Compound	Symmetry	Case	Method	Mean atomic volume [Å³ per atom]
Sc2ZrN2	Immm	-	DFT-HSE06	14.0
LaPbSbO$_{6}$	P312	at 5 GPa	BLYP	15.2
Pb$_{4}$CdSTe$_{4}$	R$\bar{3}$m	+1% uniaxial strain along [1-100]	MACE-MPA-0 (machine-learned potential)	32.4
PtGe$_{4}$S$_{2}$Se$_{3}$	R3m	-	HSEsol	19.2
Sc$_{6}$YInO$_{12}$	R$\bar{3}$	-	MACE-MPA-0 (machine-learned potential)	12.8
ZnSnBi$_{2}$	I$\bar{4}$2d	+0.75% uniaxial strain along [001]	PET-OMat-S (machine-learned potential)	36.4
ZrMoS$_{4}$	Pm	-1.5% biaxial strain in the (001) plane	HSE06+D3(BJ)	18.0
YCuIn$_{5}$	P4/mmm	-	DFT-r2SCAN	23.1
Pt$_{4}$AgTiCu$_{4}$	Pmmm	-	DFT-HSE06	14.1
LuTaN$_{2}$	P6$_{3}$/mmc	-	r²SCAN+rVV10	11.5
Zn5Se4Te	I-4m2	-1% biaxial strain in the (100) plane	DFT-PBEsol	23.1
CaAl$_{2}$Ge$_{2}$O$_{8}$	P$\bar{3}$	-	rigid-ion Morse (force field)	13.4